NiAuBi3 (space group P21/m) | HSE | Debye temperature from elastic constants: 131.1 K
V7Cr (space group I4/mmm), (001)-plane biaxial strain: +1.5% | r²SCAN | mean atomic volume: 13.2 Å^3/atom